{"formula": "Ga6InN7", "sg": "R3m, #160", "case": "-1.5% uniaxial strain along [1-100]", "xc": "DFT-r2SCAN", "directional harmonic mean hole mass ⟨1/mh*⟩⁻¹ [m_0]": 0.589, "elastic strain energy [meV per atom]": 2.294, "uniaxial stress σ (positive in tension) [GPa]": -3.887}
{"formula": "SnTi2Ca2O8", "sg": "C2/m, #12", "case": "+3% uniaxial strain along [001], other dimensions held", "xc": "r²SCAN+D3(BJ)-ATM", "directional harmonic mean hole mass ⟨1/mh*⟩⁻¹ [m_0]": 2.607, "elastic strain energy [meV per atom]": 9.353, "uniaxial stress σ (positive in tension) [GPa]": 7.667}
{"formula": "Zn2LaBiO6", "sg": "R-3", "case": "+5.4% shear strain between [11-20] and [1-100]", "xc": "DFT-HSE06", "remark": "doubtful", "directional harmonic mean hole mass ⟨1/mh*⟩⁻¹ [m_0]": 1.504}
{"formula": "KGaGeO4", "sg": "I-4", "case": "-3% uniaxial strain along [110]", "xc": "DFT-r2SCAN", "directional harmonic mean hole mass ⟨1/mh*⟩⁻¹ [m_0]": 4.141, "elastic strain energy [meV per atom]": 3.178, "uniaxial stress σ (positive in tension) [GPa]": -1.887}
{"formula": "SiO2", "sg": "Cc", "case": "-0.75% biaxial strain in the (001) plane", "xc": "DFT-r2SCAN", "remark": "doubtful", "directional harmonic mean hole mass ⟨1/mh*⟩⁻¹ [m_0]": 2.440}
{"formula": "TlNiAlF6", "sg": "P312", "case": "+3.6% biaxial strain in the (0001) plane", "xc": "DFT-r2SCAN", "remark": "doubtful", "directional harmonic mean hole mass ⟨1/mh*⟩⁻¹ [m_0]": 9.092}
{"formula": "Mo2CaBaO8", "sg": "I-4, #82", "xc": "vdW-DF-C09", "remark": "doubtful", "directional harmonic mean hole mass ⟨1/mh*⟩⁻¹ [m_0]": 2.546}
{"formula": "Cd4Zn2S3Te3", "sg": "P3m1", "xc": "AM05", "remark": "doubtful: the gap is so narrow that the bands may be inverted", "directional harmonic mean hole mass ⟨1/mh*⟩⁻¹ [m_0]": 0.261}
{"formula": "Pt2TiS2Se4", "sg": "Cm, #8", "case": "on the lattice of ZrPt2S2Se4", "xc": "r²SCAN+D3(BJ)", "remark": "doubtful", "directional harmonic mean hole mass ⟨1/mh*⟩⁻¹ [m_0]": 0.849}
{"formula": "La3Ca3As2PS3", "sg": "Cm, #8", "case": "on the lattice of Ca3Y3As2PS3", "xc": "r²SCAN+D3(BJ)", "directional harmonic mean hole mass ⟨1/mh*⟩⁻¹ [m_0]": 0.567}
{"formula": "CoLiCs2C6N6", "sg": "Fm-3m, #225", "xc": "AK13", "directional harmonic mean hole mass ⟨1/mh*⟩⁻¹ [m_0]": 5.665}
{"formula": "C34H54S2", "sg": "P-1", "xc": "r²SCAN+D3(BJ)", "remark": "doubtful: the cell isn't fully relaxed", "directional harmonic mean hole mass ⟨1/mh*⟩⁻¹ [m_0]": 3.493}